{"formula": "a-InGaZnO (In:Ga:Zn = 3:1:1)", "case": "O atom (bonded to 2 In and 2 Zn; 3.90 Å from the defect) at an O vacancy (charge 0; the missing O was bonded to 2 In and 1 Zn; nearest metals In at 2.0 Å, Zn at 2.1 Å, In at 2.6 Å, In at 2.7 Å and Ga at 3.4 Å)", "xc": "LAK on r2SCAN geometries", "remark": "such values missed their lab check; a learned potential made the glass; it may ionize in a larger cell", "electric quadrupole coupling constant C_Q of the O-17 nucleus [MHz]": -2.93}
{"formula": "PtGe2 (platinum digermanide)", "sg": "No. 58", "case": "r2SCAN-relaxed structure, c < a < b", "xc": "LAK + Boltzmann transport with a constant mean free path", "remark": "the same calculation in r2SCAN missed its lab check", "ordinary low-field Hall coefficient RH for B ∥ a at 295 K (negative for electrons) [×10⁻¹⁰ m³/C]": 8.94, "ordinary Hall coefficient R0 at 295 K in a weak field parallel to b (negative for electron-like carriers) [×10⁻¹⁰ m³/C]": 2.88, "ordinary Hall resistivity per unit field ρH/B at 295 K for weak B along c (negative for electron-like conduction) [×10⁻¹⁰ m³/C]": 5.16, "direction-averaged ordinary low-field Hall coefficient RH at 295 K (negative for electrons) [×10⁻¹⁰ m³/C]": 5.66}
{"formula": "gas-phase reaction Ir(C5Me5)(C2H4)2 + NH3 → Ir(NH2)(C2H4)2 + C5Me5H", "xc": "PBE0-D3(BJ)//ωB97M-V", "remark": "not checked against measurements; the saddle lies below the separated products; the barrier from the reactants' complex may be much higher", "Δ‡H (one step, 298 K, from separated reactants) [kJ/mol]": 189.5}
{"formula": "bare (101) surface of anatase TiO2", "case": "ordered monolayer of the carboxylic acid C12H24O2 (R-COOH → RCOO* + H*, R = undecyl, H* on a surface anion), molecular coverage 5.17 nm⁻², 2 per periodic cell", "xc": "rev-vdW-DF2", "remark": "this kind of calculation missed its lab check; such tilts were far too large", "mean polar angle of the tail axes w.r.t. the surface normal [°]": 31}
{"formula": "Nb", "sg": "Im-3m", "xc": "RPBE on rescaled r2SCAN geometries", "remark": "not checked against measurements", "area-normalised bulk conductance in the ballistic limit ([1-1-1] direction, 300 K) [×10¹⁵ S/m²]": 1.84}
{"formula": "amorphous In-Ga-Zn oxide (In:Ga:Zn = 4:2:3)", "case": "O atom (bonded to 2 Ga and 1 Zn; 2.61 Å from the defect) at an O vacancy holding one H (charge -1; as H on metal; the missing O was bonded to 2 In and 1 Ga; nearest metals Ga at 1.7 Å, In at 2.1 Å, Zn at 2.7 Å, In at 3.4 Å and Zn at 3.5 Å)", "xc": "r²SCAN", "remark": "such values missed their lab check; a learned potential made the glass; it may ionize in a larger cell; metals trap two of the electrons, and in HSE06 such forms are almost never as stable as charge +1; includes a lasting rearrangement of the glass", "electric quadrupole coupling constant C_Q of the O-17 nucleus [MHz]": 3.87, "quadrupole asymmetry parameter η": 0.66}
{"formula": "gaseous Ge(SH)4⁻", "case": "doublet, anion of: tetrakis(sulfanyl)germane", "xc": "ωB97X-D3(BJ)", "zero point energy (ZPE) [eV]": 1.011}
{"formula": "a-InGaZnO4 (low density, 5.24 g/cc)", "case": "In atom (bonded to 5 O; 3.44 Å from the defect) at an O vacancy (charge 0; the missing O was bonded to 3 In and 1 Zn; nearest metals In at 1.5 Å, In at 2.0 Å, Zn at 2.8 Å, In at 2.8 Å and In at 3.3 Å)", "xc": "r²SCAN", "remark": "such values missed their lab check, which had only other elements; a learned potential made the glass; the sign means little, as η is near 1", "¹¹⁵In C_Q [MHz]": 82, "quadrupole asymmetry parameter η": 0.90}
{"formula": "AlF3 adsorbed on Al/Co-terminated CoAl(110)", "xc": "optB88-vdW//rev-vdW-DF2", "remark": "the same calculation in rev-vdW-DF2 missed its lab check on binding energies", "harmonic free energy of adsorption at 10 Pa and 200 °C [eV]": -0.65, "harmonic free energy of adsorption at 10 Pa and 300 °C [eV]": -0.40, "harmonic free energy of adsorption at 10 Pa and 400 °C [eV]": -0.15}
{"formula": "a-InGaZnO (In:Ga:Zn = 2:1:1)", "case": "O atom (bonded to 1 In and 2 Ga; 3.49 Å from the defect) at an O vacancy (charge 0; the missing O was bonded to 1 In, 1 Ga and 1 Zn; nearest metals Ga at 1.5 Å, In at 1.9 Å, Zn at 2.5 Å, Ga at 3.4 Å and Zn at 3.5 Å)", "xc": "LAK on r2SCAN geometries", "remark": "such values missed their lab check; a learned potential made the glass", "electric quadrupole coupling constant C_Q of the O-17 nucleus [MHz]": 4.72}
{"formula": "MgO (magnesia)", "case": "aluminum incorporated on the magnesium sublattice (Al_{Mg})", "xc": "HSE", "remark": "this method missed its lab check", "highest stable charge state [e]": 1, "lowest charge state that is stable [e]": 0.00}
{"formula": "the gas-phase dissociative electron attachment e⁻ + GaOBr → GaBr + O⁻", "xc": "ωB97M-V//ωB97X-D3(BJ)", "remark": "not checked against measurements; unsure, as CCSD(T) disagrees", "0 K thermochemical limit for the reaction [eV]": 1.47}
{"formula": "ordered Hf0.5Zr0.5O2", "sg": "No. 7", "case": "complex of the hydrogen interstitial and carbon incorporated on the oxygen sublattice (H_{i}–C_{O}), polar orthorhombic phase, Hf and Zr in alternate (001) planes, charge +1, at a 3-fold site of O, C1 symmetry, local vibrational mode: the 2nd highest of 4, a bend or wag of H across its bond to C", "xc": "RPBE at r2SCAN's lattice", "remark": "the structure may be metastable in r2SCAN", "harmonic wavenumber [1/cm]": 1206}
{"formula": "an isolated pair of neutral V and As atoms", "case": "lowest electronic state found, classical scattering by the repulsive part of the potential, by centre-of-mass energy", "xc": "scalar-relativistic PBE0", "remark": "not checked against measurements", "transport cross section at 100 eV [Å²]": 3.76, "transport cross section at 300 eV [Å²]": 2.30, "transport cross section at 1000 eV [Å²]": 1.15, "transport cross section at 3000 eV [Å²]": 0.583}
{"formula": "vapor-phase conversion of NbCl5 and SiH2I2 into NbCl4I and SiH2ClI by exchange of ligands", "xc": "CCSD(T)//ωB97X-D3(BJ)", "remark": "not checked against measurements; its basis overbinds saddles with such heavy atoms, so the barrier is probably too low", "298 K activation enthalpy for the singlet channel measured from the separated-reactant asymptote [kJ/mol]": 60.5}
{"formula": "alpha-quartz silicon dioxide", "sg": "No. 154", "case": "carbon incorporated on the silicon sublattice (C_{Si})", "xc": "DD-RSH-CAM", "remark": "the carriers may be the host's own; a charge may not be stable", "highest stable charge state [e]": 2}